Computed values

## Ti3ZnNa2O8 (space group R3m, rhombohedral)
r2SCAN meta-GGA results
in-plane (ab) hole effective mass: 1.3 m_e

## YPd2Ga (space group R-3m)
r2SCAN meta-GGA results
electron occupation of the 4p subshell per gallium atom: 2.3
occupied Ga 4p band centre relative to EF: -3.01 eV

## Co12Yb2P7 (space group P-6, hexagonal)
r2SCAN meta-GGA results
average Bader charge of Yb: 1.46 e
average Bader charge of Co: 0.14 e
average Bader charge of P: -0.66 e

## Sn2Au5Ba (space group Immm, orthorhombic)
r2SCAN meta-GGA results
N(EF) including spin-orbit coupling: 0.38 per eV per atom

## Ag2SiS3 (space group C2/c, monoclinic)
r2SCAN shifted to the HSE06 gap results
nb(589 nm): 2.51
589 nm refractive index for polarization 37° off the c-axis: 2.66
refractive index at 589 nm for light polarized at 32° to a: 2.93

## EuK6I8 (space group Fm-3m, cubic)
r2SCAN+rVV10 results
average Bader charge of K: 0.83 e
average Bader charge of Eu: 1.47 e
average Bader charge of I: -0.81 e

## C10H12INO6S (space group P1, triclinic)
r2SCAN+rVV10 results
mean Bader atomic volume of carbon: 9.8 Å3
mean Bader atomic volume of hydrogen: 5.8 Å3
mean Bader atomic volume of oxygen: 16.6 Å3
mean Bader atomic volume of nitrogen: 13.5 Å3
mean Bader atomic volume of sulfur: 5.4 Å3
mean Bader atomic volume of iodine: 18.0 Å3

## Sc4CSb2N (space group P-3m1)
r2SCAN meta-GGA results
optical dielectric constant (real part, 633 nm): -1.8
ε″(633 nm): 11

## C4H8AgFN8 (space group P-1, triclinic)
r2SCAN+rVV10 results
conduction-band effective mass: 1.80 m_e

## Rh2B (space group Fdd2)
r2SCAN meta-GGA results
width of the hyperbolic region: 0.00 eV
interband ε2 averaged over 800–2500 nm: 54

## Ca3GdTi4O12 (space group Pm)
HSE06 hybrid DFT results
calculated bandgap Eg for a single spin orientation: 4.55 eV

## AuNi2Sr2 (space group Immm, orthorhombic)
r2SCAN meta-GGA results
optical dielectric constant (real part, 633 nm): -0.84
ε″(633 nm): 16

## EuBa2Cl7 (space group P21/c, monoclinic)
r2SCAN+rVV10 results
net magnetic moment μ: 0.60 μ_B/atom

## ScAuSrTe3 (space group Pnma, orthorhombic)
r2SCAN+rVV10 results
mean Bader atomic volume of strontium: 19.8 Å3
mean Bader atomic volume of gold: 23.6 Å3
mean Bader atomic volume of scandium: 11.8 Å3
mean Bader atomic volume of tellurium: 38.9 Å3

## GaInZr4C2 (space group P-6m2, hexagonal)
r2SCAN meta-GGA results
Zr–C nearest-neighbor distance: 2.30 Å
Zr–Ga nearest-neighbor distance: 2.98 Å
Zr–In nearest-neighbor distance: 3.17 Å

## WNbLiO6 (space group P-421m, tetragonal)
r2SCAN meta-GGA results
density of states effective mass for electrons: 4.6 m_e
effective density of states at the conduction band edge at 300 K: 2.5e+20 cm⁻³
energy offset of the second conduction band from the first: 0.00 eV
effective hole mass: 2.9 m_e
valence-band density-of-states effective mass: 2.9 m_e
effective density of states for holes at T = 300 K: 1.2e+20 cm⁻³

## Cu4LaSb3 (space group P4/mmm, tetragonal)
r2SCAN meta-GGA results
volume-normalized absorption cross section of a small nanosphere in water (400–700 nm): 13 μm²/μm³
volume-normalized absorption cross section of a small nanosphere in water (700–1350 nm): 4.3 μm²/μm³

## ZnCuRhHf (space group I-4m2, tetragonal)
r2SCAN meta-GGA results
Hf–Cu nearest-neighbor distance: 2.73 Å
Hf–Rh nearest-neighbor distance: 2.73 Å
Rh–Zn nearest-neighbor distance: 2.73 Å

## Rb2PuB2O6 (space group R-3m, rhombohedral)
r2SCAN+U results
site-projected magnetic moment of Pu: 3.58 μB

## ZrNpCsTe5 (space group Pmma, orthorhombic)
r2SCAN+rVV10 results
magnitude of ms(Np) with SOC: 3.45 μB
magnitude of ms(Te) with SOC: 0.08 μB

## Li2MgHg3 (space group P4/mmm)
r2SCAN meta-GGA results
ΔEf: -0.34 eV/atom

## Y2O2S (space group Immm, orthorhombic)
r2SCAN meta-GGA results
hole effective mass along b: 0.75 m_e
a-axis hole mass mh,a: 3.7 m_e
effective mass of holes in the c direction: 22 m_e

## Na3CoC2O6Cl (space group Fd-3, cubic)
r2SCAN+U results
mean Bader atomic volume of sodium: 8.8 Å3
mean Bader atomic volume of cobalt: 9.3 Å3
mean Bader atomic volume of carbon: 3.5 Å3
mean Bader atomic volume of oxygen: 14.3 Å3
mean Bader atomic volume of chlorine: 37.1 Å3

## AlPd2 (space group Pnma, orthorhombic)
r2SCAN meta-GGA results
second-order elastic constant C44: 65.1 GPa
second-order elastic constant C55: 37.7 GPa
second-order elastic constant C66: 76.3 GPa

## Ta2Pr5O12 (space group C2/m, monoclinic)
r2SCAN meta-GGA results
Ta–O nearest-neighbor distance: 1.96 Å
Pr–O nearest-neighbor distance: 2.40 Å

## Ti2NbAl3 (space group Cmmm)
r2SCAN meta-GGA results
Fermi-level DOS projected onto Ti 3d orbitals (per eV per Ti atom): 1.08
Fermi-level DOS projected onto Nb 4d orbitals (per eV per Nb atom): 0.66
Fermi-level DOS projected onto Al 3p orbitals (per eV per Al atom): 0.17

## ZnGa2Se2S2 (space group C2)
HSE06 hybrid DFT results
calculated minimum direct band gap: 2.85 eV
calculated Eg^SOC: 2.80 eV

## Ra2CmOsO6 (space group Fm-3m)
r2SCAN meta-GGA results
site-projected magnetic moment of curium: 6.26 μB
site-projected magnetic moment of Os: -1.34 μB
site-projected magnetic moment of O: -0.10 μB

## Cu4ZrY3 (space group P4/mmm, tetragonal)
r2SCAN meta-GGA results
volume-normalized absorption cross section of a small nanosphere in water (400–700 nm): 26 μm²/μm³
volume-normalized absorption cross section of a small nanosphere in water (700–1350 nm): 7.3 μm²/μm³

## C15H13BrO5S (space group P-1, triclinic)
r2SCAN+rVV10 results
me* at 9° from b: 37 m_e

## BaPd4Si2 (space group P42/mnm)
r2SCAN meta-GGA results
N(EF): 0.64 per eV per atom

## Pb2CmSbO6 (space group C2/c, monoclinic)
r2SCAN meta-GGA results
Sb–O nearest-neighbor distance: 2.00 Å
dNN(Cm–O): 2.30 Å
Pb–O nearest-neighbor distance: 2.44 Å